## KMn(HSO4)(SO4)·2H2O (P1)
r2SCAN+U shifted to the HSE06 gap results
direct absorption onset at α = 1 μm⁻¹: 7.62 eV
calculated absorption onset relative to the band gap: 1.87 eV
direct absorption onset at α = 10 μm⁻¹: 7.95 eV
direct contribution to the absorption coefficient at 589 nm: 0.00 per μm
limiting efficiency of a 0.5-micrometre-thick solar cell based on the direct absorption spectrum: 0.0 %

## Na3In(PO4)2 (P21/c)
r2SCAN shifted to the HSE06 gap results
direct absorption onset at α = 1 μm⁻¹: 6.38 eV
calculated absorption onset relative to the band gap: 0.88 eV
direct absorption onset at α = 10 μm⁻¹: 7.10 eV
direct contribution to the absorption coefficient at 589 nm: 0.00 per μm
limiting efficiency of a 0.5-micrometre-thick solar cell based on the direct absorption spectrum: 0.0 %

## FeAl2S4 (I-42m)
r2SCAN shifted to the HSE06 gap results
direct absorption onset at α = 1 μm⁻¹: 3.50 eV
calculated absorption onset relative to the band gap: 0.18 eV
direct absorption onset at α = 10 μm⁻¹: 3.90 eV
direct contribution to the absorption coefficient at 589 nm: 0.00 per μm
limiting efficiency of a 0.5-micrometre-thick solar cell based on the direct absorption spectrum: 0.9 %

## Yb(IO3)3 (P21/c)
r2SCAN shifted to the HSE06 gap results
direct absorption onset at α = 1 μm⁻¹: 4.40 eV
calculated absorption onset relative to the band gap: 0.05 eV
direct absorption onset at α = 10 μm⁻¹: 7.74 eV
direct contribution to the absorption coefficient at 589 nm: 0.00 per μm
limiting efficiency of a 0.5-micrometre-thick solar cell based on the direct absorption spectrum: 0.0 %

## Pr4B4O11F2 (C2/c)
r2SCAN shifted to the HSE06 gap results
remark: 4f levels left out
direct absorption onset at α = 1 μm⁻¹: 6.88 eV
calculated absorption onset relative to the band gap: 0.11 eV
direct absorption onset at α = 10 μm⁻¹: 7.41 eV
direct contribution to the absorption coefficient at 589 nm: 0.00 per μm
limiting efficiency of a 0.5-micrometre-thick solar cell based on the direct absorption spectrum: 0.0 %

## C16H16CaO5S (Cmc21)
r2SCAN+rVV10 shifted to the HSE06 gap results
direct absorption onset at α = 1 μm⁻¹: 5.12 eV
calculated absorption onset relative to the band gap: 0.15 eV
direct absorption onset at α = 10 μm⁻¹: 5.42 eV
direct contribution to the absorption coefficient at 589 nm: 0.00 per μm
limiting efficiency of a 0.5-micrometre-thick solar cell based on the direct absorption spectrum: 0.0 %

## Li2ErTmS4 (P2/m)
r2SCAN shifted to the HSE06 gap results
remark: 4f levels left out
direct absorption onset at α = 1 μm⁻¹: 4.00 eV
calculated absorption onset relative to the band gap: 1.06 eV
direct absorption onset at α = 10 μm⁻¹: 4.05 eV
direct contribution to the absorption coefficient at 589 nm: 0.00 per μm
limiting efficiency of a 0.5-micrometre-thick solar cell based on the direct absorption spectrum: 0.0 %

## S (P3221)
r2SCAN+rVV10 shifted to the HSE06 gap results
direct absorption onset at α = 1 μm⁻¹: 3.12 eV
calculated absorption onset relative to the band gap: 0.18 eV
direct absorption onset at α = 10 μm⁻¹: 3.44 eV
direct contribution to the absorption coefficient at 589 nm: 0.00 per μm
limiting efficiency of a 0.5-micrometre-thick solar cell based on the direct absorption spectrum: 3.0 %

## KSb3O4Br2 (Amm2)
r2SCAN shifted to the HSE06 gap results
direct absorption onset at α = 1 μm⁻¹: 3.19 eV
calculated absorption onset relative to the band gap: 0.51 eV
direct absorption onset at α = 10 μm⁻¹: 3.62 eV
direct contribution to the absorption coefficient at 589 nm: 0.00 per μm
limiting efficiency of a 0.5-micrometre-thick solar cell based on the direct absorption spectrum: 2.3 %

## LaGdO2Cl2 (P4mm)
r2SCAN shifted to the HSE06 gap results
direct absorption onset at α = 1 μm⁻¹: 5.91 eV
calculated absorption onset relative to the band gap: 0.09 eV
direct absorption onset at α = 10 μm⁻¹: 6.05 eV
direct contribution to the absorption coefficient at 589 nm: 0.00 per μm
limiting efficiency of a 0.5-micrometre-thick solar cell based on the direct absorption spectrum: 0.0 %

## TeO2 (C2)
r2SCAN shifted to the HSE06 gap results
direct absorption onset at α = 1 μm⁻¹: 4.38 eV
calculated absorption onset relative to the band gap: 0.06 eV
direct absorption onset at α = 10 μm⁻¹: 4.79 eV
direct contribution to the absorption coefficient at 589 nm: 0.00 per μm
limiting efficiency of a 0.5-micrometre-thick solar cell based on the direct absorption spectrum: 0.0 %

## LiCaMnF6 (C2/c)
r2SCAN+U shifted to the HSE06 gap results
direct absorption onset at α = 1 μm⁻¹: 3.55 eV
calculated absorption onset relative to the band gap: 0.12 eV
direct absorption onset at α = 10 μm⁻¹: 6.44 eV
direct contribution to the absorption coefficient at 589 nm: 0.00 per μm
limiting efficiency of a 0.5-micrometre-thick solar cell based on the direct absorption spectrum: 0.5 %

## LiVTeO6 (P-31c)
r2SCAN shifted to the HSE06 gap results
direct absorption onset at α = 1 μm⁻¹: 3.11 eV
calculated absorption onset relative to the band gap: 0.27 eV
direct absorption onset at α = 10 μm⁻¹: 3.29 eV
direct contribution to the absorption coefficient at 589 nm: 0.00 per μm
limiting efficiency of a 0.5-micrometre-thick solar cell based on the direct absorption spectrum: 3.2 %

## NaLiNpO4 (Imma)
r2SCAN shifted to the HSE06 gap results
direct absorption onset at α = 1 μm⁻¹: 4.36 eV
calculated absorption onset relative to the band gap: 0.77 eV
direct absorption onset at α = 10 μm⁻¹: 4.88 eV
direct contribution to the absorption coefficient at 589 nm: 0.00 per μm
limiting efficiency of a 0.5-micrometre-thick solar cell based on the direct absorption spectrum: 0.2 %

## C16H16 (P-4n2)
r2SCAN+rVV10 shifted to the HSE06 gap results
direct absorption onset at α = 1 μm⁻¹: 4.31 eV
calculated absorption onset relative to the band gap: 0.11 eV
direct absorption onset at α = 10 μm⁻¹: 4.58 eV
direct contribution to the absorption coefficient at 589 nm: 0.00 per μm
limiting efficiency of a 0.5-micrometre-thick solar cell based on the direct absorption spectrum: 0.0 %

## Sr2(HF)2(HF2)2(PF6)F (P4122)
r2SCAN shifted to the HSE06 gap results
direct absorption onset at α = 1 μm⁻¹: 10.24 eV
calculated absorption onset relative to the band gap: 0.27 eV
direct absorption onset at α = 10 μm⁻¹: 11.17 eV
direct contribution to the absorption coefficient at 589 nm: 0.00 per μm
limiting efficiency of a 0.5-micrometre-thick solar cell based on the direct absorption spectrum: 0.0 %

## BeS (P-3m1)
r2SCAN+rVV10 shifted to the HSE06 gap results
direct absorption onset at α = 1 μm⁻¹: 5.74 eV
calculated absorption onset relative to the band gap: 1.22 eV
direct absorption onset at α = 10 μm⁻¹: 6.56 eV
direct contribution to the absorption coefficient at 589 nm: 0.00 per μm
limiting efficiency of a 0.5-micrometre-thick solar cell based on the direct absorption spectrum: 0.0 %

## FrK5I6 (C2/m)
r2SCAN+rVV10 shifted to the HSE06 gap results
direct absorption onset at α = 1 μm⁻¹: 4.88 eV
calculated absorption onset relative to the band gap: 0.04 eV
direct absorption onset at α = 10 μm⁻¹: 5.71 eV
direct contribution to the absorption coefficient at 589 nm: 0.00 per μm
limiting efficiency of a 0.5-micrometre-thick solar cell based on the direct absorption spectrum: 0.0 %

## CsLiGd2O4 (Cmcm)
r2SCAN shifted to the HSE06 gap results
direct absorption onset at α = 1 μm⁻¹: 5.29 eV
calculated absorption onset relative to the band gap: 0.38 eV
direct absorption onset at α = 10 μm⁻¹: 5.56 eV
direct contribution to the absorption coefficient at 589 nm: 0.00 per μm
limiting efficiency of a 0.5-micrometre-thick solar cell based on the direct absorption spectrum: 0.0 %

## CaP4O11 (Cmce)
r2SCAN shifted to the HSE06 gap results
direct absorption onset at α = 1 μm⁻¹: 8.24 eV
calculated absorption onset relative to the band gap: 0.83 eV
direct absorption onset at α = 10 μm⁻¹: 9.30 eV
direct contribution to the absorption coefficient at 589 nm: 0.00 per μm
limiting efficiency of a 0.5-micrometre-thick solar cell based on the direct absorption spectrum: 0.0 %

## Tl2NpCl4F2 (C2/m)
r2SCAN+rVV10 shifted to the HSE06 gap results
direct absorption onset at α = 1 μm⁻¹: 3.65 eV
calculated absorption onset relative to the band gap: 0.11 eV
direct absorption onset at α = 10 μm⁻¹: 5.24 eV
direct contribution to the absorption coefficient at 589 nm: 0.00 per μm
limiting efficiency of a 0.5-micrometre-thick solar cell based on the direct absorption spectrum: 0.5 %

## C10H11NO4 (P-1)
r2SCAN+rVV10 shifted to the HSE06 gap results
direct absorption onset at α = 1 μm⁻¹: 3.88 eV
calculated absorption onset relative to the band gap: 0.19 eV
direct absorption onset at α = 10 μm⁻¹: 3.88 eV
direct contribution to the absorption coefficient at 589 nm: 0.00 per μm
limiting efficiency of a 0.5-micrometre-thick solar cell based on the direct absorption spectrum: 0.1 %

## LuOBr (P4/nmm)
r2SCAN+rVV10 shifted to the HSE06 gap results
direct absorption onset at α = 1 μm⁻¹: 5.85 eV
calculated absorption onset relative to the band gap: 0.35 eV
direct absorption onset at α = 10 μm⁻¹: 6.32 eV
direct contribution to the absorption coefficient at 589 nm: 0.00 per μm
limiting efficiency of a 0.5-micrometre-thick solar cell based on the direct absorption spectrum: 0.0 %

## MnAl2I6Cl2 (C2/m)
r2SCAN+U+rVV10 shifted to the HSE06 gap results
direct absorption onset at α = 1 μm⁻¹: 4.23 eV
calculated absorption onset relative to the band gap: 0.33 eV
direct absorption onset at α = 10 μm⁻¹: 4.74 eV
direct contribution to the absorption coefficient at 589 nm: 0.00 per μm
limiting efficiency of a 0.5-micrometre-thick solar cell based on the direct absorption spectrum: 0.0 %

## C10H13BiI2O2 (C2/c)
r2SCAN+rVV10 shifted to the HSE06 gap results
direct absorption onset at α = 1 μm⁻¹: 3.64 eV
calculated absorption onset relative to the band gap: 0.03 eV
direct absorption onset at α = 10 μm⁻¹: 3.70 eV
direct contribution to the absorption coefficient at 589 nm: 0.00 per μm
limiting efficiency of a 0.5-micrometre-thick solar cell based on the direct absorption spectrum: 0.8 %

## C7H19Cl2N3OPtS (Cc)
r2SCAN+rVV10 shifted to the HSE06 gap results
direct absorption onset at α = 1 μm⁻¹: 4.31 eV
calculated absorption onset relative to the band gap: 0.03 eV
direct absorption onset at α = 10 μm⁻¹: 5.18 eV
direct contribution to the absorption coefficient at 589 nm: 0.00 per μm
limiting efficiency of a 0.5-micrometre-thick solar cell based on the direct absorption spectrum: 0.0 %

## Fr3Mg2H7 (I4/mmm)
r2SCAN shifted to the HSE06 gap results
direct absorption onset at α = 1 μm⁻¹: 4.20 eV
calculated absorption onset relative to the band gap: 0.58 eV
direct absorption onset at α = 10 μm⁻¹: 4.48 eV
direct contribution to the absorption coefficient at 589 nm: 0.00 per μm
limiting efficiency of a 0.5-micrometre-thick solar cell based on the direct absorption spectrum: 0.0 %

## CaAgRhF6 (P42nm)
r2SCAN shifted to the HSE06 gap results
direct absorption onset at α = 1 μm⁻¹: 3.89 eV
calculated absorption onset relative to the band gap: 0.04 eV
direct absorption onset at α = 10 μm⁻¹: 4.05 eV
direct contribution to the absorption coefficient at 589 nm: 0.00 per μm
limiting efficiency of a 0.5-micrometre-thick solar cell based on the direct absorption spectrum: 0.1 %

## Eu3CmV4O16 (C222)
r2SCAN shifted to the HSE06 gap results
direct absorption onset at α = 1 μm⁻¹: 3.08 eV
calculated absorption onset relative to the band gap: 0.01 eV
direct absorption onset at α = 10 μm⁻¹: 3.14 eV
direct contribution to the absorption coefficient at 589 nm: 0.00 per μm
limiting efficiency of a 0.5-micrometre-thick solar cell based on the direct absorption spectrum: 3.5 %

## FrSmO2 (R-3m)
r2SCAN shifted to the HSE06 gap results
remark: 4f levels left out
direct absorption onset at α = 1 μm⁻¹: 3.95 eV
calculated absorption onset relative to the band gap: 0.20 eV
direct absorption onset at α = 10 μm⁻¹: 5.49 eV
direct contribution to the absorption coefficient at 589 nm: 0.00 per μm
limiting efficiency of a 0.5-micrometre-thick solar cell based on the direct absorption spectrum: 0.1 %

## CsLuZnSe3 (Cmcm)
r2SCAN+rVV10 shifted to the HSE06 gap results
direct absorption onset at α = 1 μm⁻¹: 3.22 eV
calculated absorption onset relative to the band gap: 0.15 eV
direct absorption onset at α = 10 μm⁻¹: 3.87 eV
direct contribution to the absorption coefficient at 589 nm: 0.00 per μm
limiting efficiency of a 0.5-micrometre-thick solar cell based on the direct absorption spectrum: 2.4 %

## C12H15N7O2 (P21/m)
r2SCAN+rVV10 shifted to the HSE06 gap results
direct absorption onset at α = 1 μm⁻¹: 4.27 eV
calculated absorption onset relative to the band gap: 0.19 eV
direct absorption onset at α = 10 μm⁻¹: 4.43 eV
direct contribution to the absorption coefficient at 589 nm: 0.00 per μm
limiting efficiency of a 0.5-micrometre-thick solar cell based on the direct absorption spectrum: 0.0 %